- Sn$_{3}$Ba$_{4}$O$_{10}$ (Cmce, No. 64), Sn-site Se: the study of a defect (r2SCAN, against HSE06's band edges) E$_{form}$ (mid-gap Fermi level, growth conditions favoring the defect) 1.17 eV
- CuAg$_{2}$AsO$_{4}$ (P1, No. 1), C in an interstitial position: the study of a defect (r2SCAN, against HSE06's band edges) E$_{form}$ (mid-gap Fermi level, growth conditions favoring the defect) 4.02 eV, interstitial formation energy at mid-gap (elemental reference) 2.17 eV
- SnBeAsP (Cc, No. 9), Sn-site Ga: the study of a defect (r2SCAN, against HSE06's band edges) E$_{form}$ (mid-gap Fermi level, growth conditions favoring the defect) 0.06 eV
- Zn$_{2}$SiO$_{4}$ (R$\bar{3}$, No. 148), Si-site Ti: the study of a defect (r2SCAN, against HSE06's band edges, with one trapped carrier's self-interaction removed) E$_{form}$ (mid-gap Fermi level, growth conditions favoring the defect) 0.57 eV
- ZnBeGe$_{2}$As$_{4}$ (I$\bar{4}$2m, No. 121), As-site Sn: the study of a defect (r2SCAN, against HSE06's band edges) E$_{form}$ (mid-gap Fermi level, growth conditions favoring the defect) 1.29 eV
- TiSi$_{2}$O$_{6}$ (C2/c, No. 15), Si-site Al: the study of a defect (r2SCAN, against HSE06's band edges, with one trapped carrier's self-interaction removed) E$_{form}$ (mid-gap Fermi level, growth conditions favoring the defect) 0.98 eV, defect formation energy E$_{f}$ (most stable site, E$_{F}$ at mid-gap, growth conditions favoring the defect) 0.98 eV
- Ba2Si5N8 (Pmn21), interstitial Li: the study of a defect (r2SCAN, against HSE06's band edges) E$_{form}$ (mid-gap Fermi level, growth conditions favoring the defect) 1.10 eV, interstitial formation energy at mid-gap (elemental reference) 0.31 eV
- TaBiO$_{4}$ (Pnna, No. 52), S in an interstitial position: the study of a defect (r2SCAN, against HSE06's band edges) E$_{form}$ (mid-gap Fermi level, growth conditions favoring the defect) 2.64 eV, interstitial formation energy at mid-gap (elemental reference) 2.47 eV